DFT results

When Bi2S6O21 (P-1) is calculated with r2SCAN, the C45 is -6.8 GPa, the C46 is -5.0 GPa and the C56 is 0.7 GPa.
When TmRhB4 (Pbam) is calculated with r2SCAN, the unscreened Drude plasma frequency ħω_p is 2.91 eV, the minimum principal-axis bare plasma energy ħω_p,min is 2.41 eV, the lowest volume plasmon energy Ep is 21.32 eV, the opaque-surface solar absorptance α_sol is 54 %, the daylight transmittance of a 10 nm film is 30 % and the width of the hyperbolic region is 0.00 eV.